DFT results

CsCl-type LuCd in Pm-3m, cubic, at the r2SCAN equilibrium geometry by r2SCAN → mean Fermi velocity 6.46 ×10⁵ m/s
Lu2Ni2In in Cmmm, orthorhombic, after r2SCAN structural relaxation, unit cell with c < a < b by r2SCAN + spin-orbit coupling → mean Fermi velocity 5.94 ×10⁵ m/s
Hf4Al3 in P6/mmm, hexagonal, at the r2SCAN equilibrium geometry by r2SCAN + spin-orbit coupling → mean Fermi velocity 5.39 ×10⁵ m/s
BaIr2Si2 in P21/c, monoclinic, r2SCAN-optimized geometry with lattice parameters b < c < a by HSE06 → mean Fermi velocity 4.64 ×10⁵ m/s
NaAlSi in P4/nmm, tetragonal, at the r2SCAN equilibrium geometry by HSE06 → mean Fermi velocity 4.72 ×10⁵ m/s
δ-TaN in Fm-3m, r2SCAN structure by LAK (remark: the lattice has imaginary phonons at 295 K in one or more functionals) → mean Fermi velocity 11.5 ×10⁵ m/s
Mg3Ir in P63cm, hexagonal, at the r2SCAN equilibrium geometry by PBEsol → mean Fermi velocity 6.73 ×10⁵ m/s
LaNiZn in P-62m, r2SCAN structure by PBEsol → mean Fermi velocity 3.78 ×10⁵ m/s